Calculated properties

A15 InNb₃ / SevenNet-0 (machine-learned potential) / ΔH_f: 0.04 eV/atom
indium bismuthide (InBi) in P4/nmm, (100) facet, 7.5 Å thick film / PBE / workfunction: 3.98 eV
BiSb₃Se₂Te₄, neutral selenium vacancy defect (next to 1 Bi and 5 Sb) in a sheet, 20-atom supercell / PBE / conduction band minimum below the vacuum level: 4.11 eV
AlGa₂AsSb₂ in Cmc2₁ / PBEsol+D3(BJ) / bulk modulus K: 61 GPa